formula & method & remark & E$_{ads}$ at the step foot (vs. free atom, negative = bound) [eV] \\
\hline
Hf adatom at a close-packed V(110) step & GGA-PBEsol & the same calculation in r2SCAN+rVV10 missed its lab check on metal adatoms & -7.302 \\
a single Al adatom at an A step (with a square microfacet) of Ir(111) & r²SCAN+rVV10 & this method missed its lab check on metal adatoms & -6.273 \\
Pt adatom at a close-packed Au(100) step & r²SCAN+rVV10 & this method missed its lab check on metal adatoms; the adatom is metastable, as it's lower once it enters or rearranges the surface & -5.087 \\
lone Pd adatom at a square-microfaceted A step on Os(0001) & r²SCAN+rVV10 & this method missed its lab check on metal adatoms & -5.402 \\